DFT results

Q: What does rev-vdW-DF2//r2SCAN+rVV10 give for the reaction HF(g) → F(surface) + 1/2 H2(g) on Ir(111) surface carrying 5.2 adsorbed fluorine atoms per nm², with no termination before adsorption (simulation cell with a 0.76 nm² cross-section parallel to the surface) (remark: r2SCAN+rVV10 missed its lab check)?
A: The average ΔE of reaction over the coverage range from zero to the present coverage is 0.28 eV.

Q: What does RPBE//r2SCAN+rVV10 give for the reaction F(g) → F(surface) on W(110) surface carrying 3.5 adsorbed fluorine atoms per nm², with no termination before adsorption (simulation cell with a 0.85 nm² cross-section parallel to the surface) (remark: r2SCAN+rVV10 missed its lab check)?
A: The average ΔE of reaction over the coverage range from zero to the present coverage is -4.52 eV.

Task: estimate the r2SCAN+rVV10 result for the reaction H(g) → H(surface) on rearranged form of bare C54-TiSi2(001), after adsorbing 7.7 H per nm² (simulation cell with a 1.57 nm² cross-section parallel to the surface) (remark: not checked against measurements; a rebuilt layer, which a real surface needn't reach).
Answer: average ΔE of reaction over the coverage range from zero to the present coverage -2.52 eV

Task: estimate the rev-vdW-DF2//r2SCAN+rVV10 result for the reaction F(g) → F(surface) on initially bare diamond(100), with symmetric dimers (2×1), after adsorbing 7.9 F per nm² (1.01 nm² cell) (remark: r2SCAN+rVV10 missed its lab check on metals; r2SCAN+rVV10's magnetism here may be an artefact).
Answer: average ΔE of reaction over the coverage range from zero to the present coverage -4.94 eV

Q: What does rev-vdW-DF2//r2SCAN+rVV10 give for the reaction O(surface) + 2 HF(g) → 2 F(surface) + H2O(g) on initially bare monoclinic HfO2(-111), after replacing 0.8 O per nm² by 2 F each (1.31 nm² cell) (remark: not checked against measurements)?
A: The average ΔE of reaction over the coverage range from zero to the present coverage is -2.37 eV.

Q: What does r2SCAN+rVV10 give for the reaction H(g) → H(surface) on 1L-MoS$_2$ after adsorption of 5.7 H/nm² (simulation cell with a 1.40 nm² cross-section parallel to the surface) (remark: not checked against measurements; this coverage is unstable against its neighbours, or a lower structure was missed)?
A: The average ΔE of reaction over the coverage range from zero to the present coverage is -1.01 eV.

Q: What does HSE06//r2SCAN+rVV10 give for the reaction H(surface) + HCl(g) → Cl(surface) + H2(g) on Si(100)-(2×1):H (one H on each dimer atom) with 3.4 H per nm² replaced by Cl (simulation cell with a 1.18 nm² cross-section parallel to the surface) (remark: r2SCAN+rVV10 missed its lab check on metals)?
A: The average ΔE of reaction over the coverage range from zero to the present coverage is -0.64 eV and the interval-averaged reaction energy (coverage from 1.7/nm² to the current coverage) is -0.62 eV.

Task: estimate the rev-vdW-DF2//r2SCAN+rVV10 result for the reaction N(surface) + H2O(g) + 1/2 H2(g) → O(surface) + NH3(g) on initially bare cubic TaN(100), after replacing 10.4 N per nm² by O (0.77 nm² cell) (remark: not checked against measurements; a rebuilt layer, which a real surface needn't reach; the starting surface has a lower form).
Answer: average ΔE of reaction over the coverage range from zero to the present coverage -0.96 eV and interval-averaged reaction energy (coverage from 7.8/nm² to the current coverage) -1.34 eV

Task: estimate the (RPA+rSE)@PBEsol//r2SCAN+rVV10 result for the reaction HF(g) → HF(surface, split or whole) on 4H-SiC(0001), with one H on each top Si atom, after adsorbing 3.1 HF per nm² (0.98 nm² cell) (remark: r2SCAN+rVV10 missed its lab check on metals; a rebuilt layer, which a real surface needn't reach; on the hexagonally stacked one of this polytype's two terraces).
Answer: average ΔE of reaction over the coverage range from zero to the present coverage -1.00 eV

Task: estimate the r2SCAN+rVV10 result for the reaction O(g) → O(surface) on initially bare Pt(111), after adsorbing 15.0 O per nm² (0.80 nm² cell) (remark: this method missed its lab check; a rebuilt layer, which a real surface needn't reach; r2SCAN+rVV10's magnetism here may be an artefact).
Answer: average ΔE of reaction over the coverage range from zero to the present coverage -3.74 eV

Task: estimate the RPBE//r2SCAN+rVV10 result for the reaction OH(surface) + HCl(g) → Cl(surface) + H2O(g) on hydroxylated bixbyite In$_2$O$_3$(111), with 3.4 bridging OH per nm², after replacing 0.6 OH per nm² by Cl (simulation cell with a 1.78 nm² cross-section parallel to the surface) (remark: not checked against measurements).
Answer: average ΔE of reaction over the coverage range from zero to the present coverage -0.88 eV

Task: estimate the rev-vdW-DF2//r2SCAN+rVV10 result for the reaction OH(surface) + 1/2 F2(g) → F(surface) + 1/2 O2(g) + 1/2 H2(g) on F-exchanged α-cristobalite SiO$_2$(101) (initially 4.9 single silanols per nm², 1.2 OH per nm² replaced by F) (simulation cell with a 1.63 nm² cross-section parallel to the surface) (remark: not checked against measurements).
Answer: average ΔE of reaction over the coverage range from zero to the present coverage -0.60 eV

Task: estimate the HSE06//r2SCAN+rVV10 result for the reaction HF(g) → F(surface) + 1/2 H2(g) on InP(110) slab, initially bare, with F surface coverage of 1.4 atoms per square nanometre (simulation cell with a 1.47 nm² cross-section parallel to the surface) (remark: r2SCAN+rVV10 missed its lab check on metals).
Answer: average ΔE of reaction over the coverage range from zero to the present coverage -0.10 eV

Task: estimate the rev-vdW-DF2//r2SCAN+rVV10 result for the reaction Cl(g) → Cl(surface) on Ru(0001) surface carrying 11.9 adsorbed chlorine atoms per nm², with no termination before adsorption (simulation cell with a 0.76 nm² cross-section parallel to the surface) (remark: r2SCAN+rVV10 missed its lab check).
Answer: average ΔE of reaction over the coverage range from zero to the present coverage -3.25 eV

Task: estimate the HSE06//r2SCAN+rVV10 result for the reaction HF(g) → HF(surface, split or whole) on OH/H$_2$O-terminated GaN(0001) (3:1, one ligand on every top Ga) after HF adsorption at 7.6 nm⁻² (simulation cell with a 1.05 nm² cross-section parallel to the surface) (remark: not checked against measurements; a rebuilt layer, which a real surface needn't reach; the polar slab has an unscreened field; the starting surface has a lower form).
Answer: average ΔE of reaction over the coverage range from zero to the present coverage -0.87 eV and interval-averaged reaction energy (coverage from 5.7/nm² to the current coverage) -0.95 eV

Task: estimate the rev-vdW-DF2//r2SCAN+rVV10 result for the reaction H(g) → H(surface) on Mo(110) surface carrying 7.2 adsorbed hydrogen atoms per nm², with no termination before adsorption (simulation cell with a 0.84 nm² cross-section parallel to the surface) (remark: r2SCAN+rVV10 missed its lab check).
Answer: average ΔE of reaction over the coverage range from zero to the present coverage -3.16 eV